gas-phase dissociative electron attachment e⁻ + W(O)Me → WMe⁻ + O
functional: PBE0-D3(BJ)//ωB97X-D3(BJ)
remark: not checked against measurements
0 K thermochemical threshold energy: 6.45 eV

InHCl⁻ formation by electron attachment to gas-phase InH2Cl with loss of a neutral hydrogen atom
functional: ωB97M-V//ωB97X-D3(BJ)
remark: not checked against measurements
0 K thermochemical threshold energy: 0.77 eV

the gas-phase dissociative electron attachment e⁻ + LaMe3 → LaMe2⁻ + CH3
functional: B2GP-PLYP-D3(BJ)//ωB97X-D3(BJ)
remark: not checked against measurements
0 K thermochemical threshold energy: 1.83 eV

the gas-phase dissociative electron attachment e⁻ + Zn(MeCp)2 → Zn(MeCp)⁻ (rearranged) + MeCp
functional: ωB97M-V//ωB97X-D3(BJ)
remark: not checked against measurements
0 K thermochemical threshold energy: 0.70 eV

the gas-phase dissociative electron attachment e⁻ + BCl2(AsH3) → BCl(AsH3)⁻ (rearranged) + Cl
functional: ωB97M-V//ωB97X-D3(BJ)
remark: not checked against measurements
0 K thermochemical threshold energy: 0.70 eV

gas-phase dissociative ionization e⁻ + SiF2(OiPr) → SiF(OiPr)⁺ + F + 2 e⁻
functional: CCSD(T)//ωB97X-D3(BJ)
remark: not checked against measurements
0 K thermochemical threshold energy: 13.76 eV

gas-phase ion-pair formation e⁻ + TiCpBr3 → TiCpBr2⁺ + Br⁻ + e⁻
functional: ωB97M-V//ωB97X-D3(BJ)
remark: not checked against measurements
0 K thermochemical threshold energy: 7.25 eV

gas-phase dissociative electron attachment e⁻ + HfCpCl → HfCp⁻ + Cl
functional: ωB97M-V//ωB97X-D3(BJ)
remark: not checked against measurements; a ground state's spin is unsure; spin-contaminated
0 K thermochemical threshold energy: 5.28 eV

the gas-phase dissociative ionization e⁻ + ZrCl(OH)3 → Zr(OH)3 + Cl⁺ + 2 e⁻
functional: ωB97M-V//ωB97X-D3(BJ)
remark: not checked against measurements
0 K thermochemical threshold energy: 18.14 eV

the gas-phase ion-pair formation e⁻ + HfEt(NMe2)2 → Hf(NMe2)2⁺ + C2H5⁻ + e⁻
functional: r²SCAN-D4//ωB97X-D3(BJ)
remark: not checked against measurements
0 K thermochemical threshold energy: 8.79 eV

dissociative electron attachment to gas-phase CH2FCF2 producing CF2⁻ and CH2F, parent molecule: 1,1,2-trifluoroethyl radical
functional: B2GP-PLYP-D3(BJ)//ωB97X-D3(BJ)
remark: not checked against measurements
0 K thermochemical threshold energy: 2.20 eV

the gas-phase dissociative electron attachment e⁻ + Lu(OH) → Lu + OH⁻
functional: CCSD(T)//ωB97X-D3(BJ)
remark: not checked against measurements; an atom's spin-orbit lowering may be too small
0 K thermochemical threshold energy: 4.28 eV

gas-phase dissociative ionization e⁻ + SnH2(NMe3) → SnH2⁺ (as loosely held pieces) + NMe3 + 2 e⁻
functional: B2GP-PLYP-D3(BJ)//ωB97X-D3(BJ)
remark: not checked against measurements
0 K thermochemical threshold energy: 8.73 eV

dissociative electron ionisation of an isolated ZrF2(NH2) molecule into ZrF(NH2)⁺, atomic fluorine and 2 outgoing electrons
functional: CCSD(T)//ωB97X-D3(BJ)
remark: not checked against measurements
0 K thermochemical threshold energy: 13.58 eV

dissociative electron attachment to gas-phase SiF(NCO) forming NCO⁻ and SiF
functional: B2GP-PLYP-D3(BJ)//ωB97X-D3(BJ)
remark: not checked against measurements
0 K thermochemical threshold energy: 1.41 eV

gas-phase ion-pair formation e⁻ + Mo(NtBu)Br2 → MoBr2⁻ + NtBu⁺ (rearranged) + e⁻
functional: ωB97M-V//ωB97X-D3(BJ)
remark: not checked against measurements
0 K thermochemical threshold energy: 8.20 eV

the gas-phase dissociative ionization e⁻ + Ge(SiMe3)Cl3 → GeCl3⁺ + SiMe3 + 2 e⁻
functional: B2GP-PLYP-D3(BJ)//ωB97X-D3(BJ)
remark: not checked against measurements
0 K thermochemical threshold energy: 11.93 eV

the gas-phase dissociative ionization e⁻ + Fe(OH)2 → Fe(OH)⁺ + OH + 2 e⁻
functional: ωB97M-V//ωB97X-D3(BJ)
remark: not checked against measurements
0 K thermochemical threshold energy: 12.10 eV

gas-phase dissociative electron attachment e⁻ + Ta(NMe2)3 → Ta(NMe2)2 + NMe2⁻
functional: B2GP-PLYP-D3(BJ)//ωB97X-D3(BJ)
remark: not checked against measurements
0 K thermochemical threshold energy: 3.39 eV

dissociative electron attachment to gas-phase BF2(NH2) forming NH2⁻ and BF2
functional: ωB97M-V//ωB97X-D3(BJ)
remark: not checked against measurements
0 K thermochemical threshold energy: 5.23 eV

gas-phase dissociative electron attachment e⁻ + ZnEt(NiPr2) → Zn(NiPr2) + C2H5⁻
functional: ωB97M-V//ωB97X-D3(BJ)
remark: not checked against measurements
0 K thermochemical threshold energy: 3.28 eV

the gas-phase dissociative ionization e⁻ + Ti(iPr)Cl3 → TiCl3⁺ + iPr + 2 e⁻
functional: PBE0-D3(BJ)//ωB97X-D3(BJ)
remark: not checked against measurements
0 K thermochemical threshold energy: 10.90 eV

the gas-phase dissociative electron attachment e⁻ + P(iPr)Cl2 → P(iPr)Cl + Cl⁻
functional: B2GP-PLYP-D3(BJ)//ωB97X-D3(BJ)
remark: not checked against measurements
0 K thermochemical threshold energy: -0.12 eV

the gas-phase dissociative electron attachment e⁻ + Si2Me6 → SiMe3⁻ + SiMe3
functional: PBE0-D3(BJ)//ωB97X-D3(BJ)
remark: not checked against measurements
0 K thermochemical threshold energy: 2.57 eV

gas-phase dissociative electron attachment e⁻ + SbHMe → SbMe⁻ + H
functional: r²SCAN-D4//ωB97X-D3(BJ)
remark: not checked against measurements
0 K thermochemical threshold energy: 1.64 eV

gas-phase ion-pair formation e⁻ + Ru(acac)(CO) → Ru(acac)⁻ + CO⁺ + e⁻, acac: acetylacetonato
functional: B2GP-PLYP-D3(BJ)//ωB97X-D3(BJ)
remark: not checked against measurements
0 K thermochemical threshold energy: 16.02 eV

dissociative electron ionisation of an isolated H3PO3 molecule giving neutral PO(OH)2, H⁺ and 2 outgoing electrons, parent molecule: phosphonic acid
functional: PBE0-D3(BJ)//ωB97X-D3(BJ)
remark: not checked against measurements
0 K thermochemical threshold energy: 17.40 eV

gas-phase dissociative ionization e⁻ + Mo(O)EtCl → MoEtCl + O⁺ + 2 e⁻
functional: CCSD(T)//ωB97X-D3(BJ)
remark: not checked against measurements; some of this molecule's thresholds have a large triples correction; a ground state's spin is unsure
0 K thermochemical threshold energy: 20.00 eV

gas-phase dissociative ionization e⁻ + SiMe2(NHMe) → SiMe2 + NHMe⁺ (rearranged) + 2 e⁻
functional: B2GP-PLYP-D3(BJ)//ωB97X-D3(BJ)
remark: not checked against measurements
0 K thermochemical threshold energy: 9.16 eV

gas-phase dissociative ionization e⁻ + Mg(vinyl)2 → Mg(vinyl)⁺ + C2H3 + 2 e⁻
functional: B2GP-PLYP-D3(BJ)//ωB97X-D3(BJ)
remark: not checked against measurements
0 K thermochemical threshold energy: 9.73 eV

the gas-phase dissociative electron attachment e⁻ + WCl5(NHMe2) → WCl5⁻ + HNMe2
functional: r²SCAN-D4//ωB97X-D3(BJ)
remark: not checked against measurements
0 K thermochemical threshold energy: -1.83 eV

dissociative electron ionisation of an isolated InH2Cl molecule giving neutral InHCl, H⁺ and 2 outgoing electrons
functional: PBE0-D3(BJ)//ωB97X-D3(BJ)
remark: not checked against measurements
0 K thermochemical threshold energy: 16.43 eV